{"compound": "alpha-quartz SiO2", "space_group": "P3221", "system": "N on O's site next to interstitial Li, net spin 1 μB at charge +1 and 0 μB at charge 0", "method": "HISS", "offset ΔQ of the potential energy curve minima for charge states +1 and 0 [amu^½ Å]": 1.90, "maximum atomic displacement between charge states +1 and 0 [Å]": 0.22}
{"compound": "hexagonal La2O3", "space_group": "P-3m1", "system": "Ti on La's site, net spin 0 μB at charge +1 and 1 μB at charge 0", "method": "HISS", "offset ΔQ of the potential energy curve minima for charge states +1 and 0 [amu^½ Å]": 2.68, "maximum atomic displacement between charge states +1 and 0 [Å]": 0.16}
{"compound": "gallium monoarsenide", "system": "Cu-on-Ga substitution paired with a H interstitial defect (Cu_Ga–H_i), spin magnetic moments of 1 and 0 μB in charge states 0 and -1, respectively", "method": "HSE", "offset ΔQ of the potential energy curve minima for charge states 0 and -1 [amu^½ Å]": 1.88, "maximum atomic displacement between charge states 0 and -1 [Å]": 0.07}
{"compound": "cuprite red copper oxide", "system": "Mg-on-Cu substitution (Mg_Cu), total magnetic moment 1 μB for q = 0 and 0 μB for q = -1, metastable configuration at q = -1", "method": "DD-r2SCAN", "remark": "it has rearranged away from the named sites", "offset ΔQ of the potential energy curve minima for charge states 0 and -1 [amu^½ Å]": 1.73, "maximum atomic displacement between charge states 0 and -1 [Å]": 0.08}
{"compound": "zinc-blende ZnS", "system": "H interstitial defect (H_i), spin magnetic moments of 0 and 1 μB in charge states +1 and 0, respectively", "method": "DD-r2SCAN", "remark": "one charge is never the lowest (negative U)", "offset ΔQ of the potential energy curve minima for charge states +1 and 0 [amu^½ Å]": 7.65, "maximum atomic displacement between charge states +1 and 0 [Å]": 2.28}
{"compound": "indium monophosphide", "system": "Sb-on-In substitution (Sb_In), spin magnetic moments of 0 and 1 μB in charge states +2 and +1, respectively", "method": "HISS", "offset ΔQ of the potential energy curve minima for charge states +2 and +1 [amu^½ Å]": 1.92, "maximum atomic displacement between charge states +2 and +1 [Å]": 0.12}
{"compound": "Zn on Hf's site near the interface of amorphous HfO2 on amorphous InGa3Zn2O8", "system": "1.3 Å into the amorphous HfO2 from interface 2, at a site bonded to 6 O", "method": "HSE", "remark": "one site in one model; a metastable level; a broken-symmetry spin state; this method missed its lab check", "total mass-weighted displacement, +1/0 [amu^½ Å]": 5.3}
{"compound": "tetragonal strontium titanium trioxide", "system": "Ru-on-Ti substitution (Ru_Ti), spin magnetic moments of 1 and 0 μB in charge states -1 and -2, respectively", "method": "HISS", "remark": "depends on the cell's size; may include a distortion of the host itself", "offset ΔQ of the potential energy curve minima for charge states -1 and -2 [amu^½ Å]": 1.82, "maximum atomic displacement between charge states -1 and -2 [Å]": 0.08}
{"compound": "ferroelectric orthorhombic hafnium(IV) oxide", "system": "O self-interstitial (O_i), spin magnetic moments of 1 and 0 μB in charge states +1 and 0, respectively", "method": "r²SCAN", "remark": "one charge is never the lowest (negative U)", "offset ΔQ of the potential energy curve minima for charge states +1 and 0 [amu^½ Å]": 2.80, "maximum atomic displacement between charge states +1 and 0 [Å]": 0.25}
{"compound": "gallium monophosphide", "system": "Cu-on-Ga substitution (Cu_Ga), spin magnetic moments of 1 and 0 μB in charge states -1 and -2, respectively", "method": "DD-r2SCAN", "offset ΔQ of the potential energy curve minima for charge states -1 and -2 [amu^½ Å]": 1.62, "maximum atomic displacement between charge states -1 and -2 [Å]": 0.06}
{"compound": "rutile germanium(IV) oxide", "space_group": "P42/mnm, #136", "system": "N-on-O substitution (N_O), total magnetic moment 0 μB for q = +5 and 1 μB for q = +4, metastable configuration at q = +5", "method": "HISS", "remark": "it has rearranged away from the named sites; the same atoms are lower as another defect; an unsure charge correction", "offset ΔQ of the potential energy curve minima for charge states +5 and +4 [amu^½ Å]": 2.73, "maximum atomic displacement between charge states +5 and +4 [Å]": 0.27}
{"compound": "anatase (titanium(IV) oxide)", "system": "Mn-on-Ti substitution (Mn_Ti), spin magnetic moments of 4 and 5 μB in charge states -1 and -2, respectively", "method": "DD-r2SCAN", "offset ΔQ of the potential energy curve minima for charge states -1 and -2 [amu^½ Å]": 2.36, "maximum atomic displacement between charge states -1 and -2 [Å]": 0.28}
{"compound": "N on O's site near the interface of amorphous Al2O3 on amorphous In3GaZn2O8", "system": "6.9 Å into the amorphous In3GaZn2O8 from interface 1, at a site bonded to 1 Ga + 1 In + 2 Zn", "method": "HSE", "remark": "one site in one model; a metastable level; the glass itself may hold the carrier; includes a wider rearrangement of the stack; not converged with the cell's size; its depth differs with its charge; this method missed its lab check; includes rebonding", "total mass-weighted displacement, +4/+3 [amu^½ Å]": 17.8}
{"compound": "InGaZnO4", "space_group": "P2/m", "system": "N on O's site next to Zn on Ga's site, with its cations ordered, on the O site with 2 Ga + 2 Zn neighbours at a mean 2.03 Å, net spin 1 μB at charge -1 and 0 μB at charge -2", "method": "HSE", "remark": "the pair isn't bound at some charges", "offset ΔQ of the potential energy curve minima for charge states -1 and -2 [amu^½ Å]": 4.83, "maximum atomic displacement between charge states -1 and -2 [Å]": 0.37}
{"compound": "MgO", "space_group": "Fm-3m", "system": "vacancy of Mg, net spin 2 μB at charge 0 and 1 μB at charge -1", "method": "r²SCAN", "remark": "less sure for a partly filled level", "offset ΔQ of the potential energy curve minima for charge states 0 and -1 [amu^½ Å]": 0.45, "maximum atomic displacement between charge states 0 and -1 [Å]": 0.02}
{"compound": "β-gallium sesquioxide", "system": "Sb-on-Ga substitution (Sb_Ga), 6-fold O-coordinated Ga site, mean distance 2.00 Å, total magnetic moment 0 μB for q = +2 and 1 μB for q = +1", "method": "HISS", "remark": "one charge is never the lowest (negative U)", "offset ΔQ of the potential energy curve minima for charge states +2 and +1 [amu^½ Å]": 2.13, "maximum atomic displacement between charge states +2 and +1 [Å]": 0.20}
{"compound": "ordered Hf0.5Zr0.5O2", "space_group": "Pc, #7", "system": "Au-on-Hf substitution (Au_Hf), spin magnetic moments of 0 and 1 μB in charge states -1 and -2, respectively", "method": "HISS", "offset ΔQ of the potential energy curve minima for charge states -1 and -2 [amu^½ Å]": 2.13, "maximum atomic displacement between charge states -1 and -2 [Å]": 0.18}
{"compound": "interstitial oxygen near the interface between amorphous ZrO2 and the underlying amorphous Al2O3", "system": "5.3 Å deep in a-ZrO2 from interface 1, 1 O + 2 Zr bonded in charge state +2, 3 Zr bonded in charge state -2", "method": "HSE", "remark": "one site in one model; the glass itself may hold the carrier; the defect moves or rebonds away from this site; this method missed its lab check; includes rebonding", "total mass-weighted displacement, +2/+1 [amu^½ Å]": 11.6}
{"compound": "interstitial H near the interface of GeO2 on Ge(001)", "system": "0.1 Å into the Ge from interface 2, bonded to 1 O at charge +1, bonded to 1 O at charge -1", "method": "HSE", "remark": "one site in one model; one charge is only metastable; the H stays a proton, with its electrons on the stack's own atoms; this method missed its lab check; includes rebonding", "total mass-weighted displacement, +1/0 [amu^½ Å]": 9.6}
{"compound": "V_O near the nitrided SiO2/polar-face 4H-SiC interface", "system": "depth 5.4 Å in a-SiO2 from interface 2, C-face 4H-SiC(000-1)/nitrided SiO2, site bound to 2 Si", "method": "HSE", "remark": "one site in one model; the carrier is trapped on other atoms nearby; its rebonding leaves an atom further out short of a bond; this method missed its lab check; includes rebonding", "total mass-weighted displacement, +1/0 [amu^½ Å]": 10.8}
{"compound": "β-trisilicon tetranitride", "space_group": "P63/m, #176", "system": "Al-on-Si substitution paired with a vacancy on the N sublattice (Al_Si–V_N), 3-fold Si-coordinated N site, mean distance 1.73 Å, total magnetic moment 0 μB for q = 0 and 1 μB for q = -1", "method": "HISS", "offset ΔQ of the potential energy curve minima for charge states 0 and -1 [amu^½ Å]": 2.74, "maximum atomic displacement between charge states 0 and -1 [Å]": 0.36}
{"compound": "elemental silicon", "system": "N interstitial defect paired with an O interstitial defect (N_i–O_i), spin magnetic moments of 0 and 1 μB in charge states +1 and 0, respectively", "method": "DD-r2SCAN", "remark": "one charge is never the lowest (negative U)", "offset ΔQ of the potential energy curve minima for charge states +1 and 0 [amu^½ Å]": 4.67, "maximum atomic displacement between charge states +1 and 0 [Å]": 0.79}
{"compound": "cubic scandium sesquioxide", "space_group": "Ia-3, #206", "system": "vacancy on the O sublattice (V_O), spin magnetic moments of 0 and 1 μB in charge states 0 and -1, respectively", "method": "r²SCAN", "remark": "one charge would lose its carrier to a band", "offset ΔQ of the potential energy curve minima for charge states 0 and -1 [amu^½ Å]": 1.27, "maximum atomic displacement between charge states 0 and -1 [Å]": 0.09}
{"compound": "monoclinic zirconium(IV) oxide", "space_group": "P21/c, #14", "system": "Ni-on-Zr substitution (Ni_Zr), spin magnetic moments of 1 and 2 μB in charge states -1 and -2, respectively", "method": "HISS", "offset ΔQ of the potential energy curve minima for charge states -1 and -2 [amu^½ Å]": 2.24, "maximum atomic displacement between charge states -1 and -2 [Å]": 0.25}
{"compound": "corundum (aluminum(III) oxide)", "system": "Pt interstitial defect (Pt_i), spin magnetic moments of 0 and 1 μB in charge states +2 and +1, respectively", "method": "HSE", "offset ΔQ of the potential energy curve minima for charge states +2 and +1 [amu^½ Å]": 6.32, "maximum atomic displacement between charge states +2 and +1 [Å]": 0.39}
{"compound": "O vacancy near the interface of amorphous HfO2 on monolayer WSe2", "system": "z = 5.2 Å into a-HfO2 (z = 0 at interface 1), bonding neighbors: 4 Hf", "method": "HSE06+D3(BJ)", "remark": "one site in one model; a nearby site is lower; a lower state of another sort isn't counted; a lower structure may be missing; this method missed its lab check; includes rebonding", "total mass-weighted displacement, +2/0 [amu^½ Å]": 18.0}
{"compound": "interstitial hydrogen near the interface between amorphous HfO2 and the underlying amorphous SiO2", "system": "on the a-HfO2 side, 0.8 Å from interface 1, bonds: 1 O at charge +1, 2 Hf at charge -1", "method": "HSE", "remark": "one site in one model; this method missed its lab check; includes rebonding", "total mass-weighted displacement, +1/-1 [amu^½ Å]": 18.9}
{"compound": "Sb on Si's site near the interface of SiO2 on Si0.75Ge0.25(001) strained to Si", "system": "z = 1.7 Å into a-SiO2 (z = 0 at interface 1), bonding neighbors: 4 O", "method": "HSE", "remark": "one site in one model; includes a wider rearrangement of the stack; this method missed its lab check; includes rebonding", "total mass-weighted displacement, 0/-1 [amu^½ Å]": 15.5}
{"compound": "an O vacancy near the interface of Al2O3/SiO2 on Si(001)", "system": "2.6 Å into the amorphous SiO2 from interface 4, the lower (001) face of Si against SiO2, at a site bonded to 2 Si", "method": "HSE", "remark": "one site in one model; one charge is only metastable; the defect moves or rebonds away from this site; this method missed its lab check; includes rebonding", "total mass-weighted displacement, +2/0 [amu^½ Å]": 13.9}
{"compound": "aluminium nitride", "system": "P-on-N substitution (P_N), total magnetic moment 0 μB for q = +2 and 1 μB for q = +1, metastable configuration at q = +2", "method": "HISS", "offset ΔQ of the potential energy curve minima for charge states +2 and +1 [amu^½ Å]": 6.11, "maximum atomic displacement between charge states +2 and +1 [Å]": 0.79}
{"compound": "wurtzite ZnO", "space_group": "P63mc", "system": "In on Zn's site next to a vacancy of O, net spin 1 μB at charge +2 and 0 μB at charge +1", "method": "HSE", "remark": "one charge is never the lowest (negative U); the pair isn't bound at some charges", "offset ΔQ of the potential energy curve minima for charge states +2 and +1 [amu^½ Å]": 4.86, "maximum atomic displacement between charge states +2 and +1 [Å]": 0.30}
{"compound": "sinoite (disilicon dinitride oxide)", "system": "Fe-on-Si substitution (Fe_Si), spin magnetic moments of 5 and 4 μB in charge states -1 and -2, respectively", "method": "HSE", "offset ΔQ of the potential energy curve minima for charge states -1 and -2 [amu^½ Å]": 1.46, "maximum atomic displacement between charge states -1 and -2 [Å]": 0.19}